Calculated properties

crystal	space group	functional	Bader volume averaged over Ba sites [Å³]	Bader volume averaged over Sc sites [Å³]	Bader volume averaged over Nb sites [Å³]	Bader volume averaged over O sites [Å³]
trigonal Ba3 Nb2 O9 Sc1	P-3m1, trigonal	DFT-r2SCAN	21.6	8.4	9.3	13.0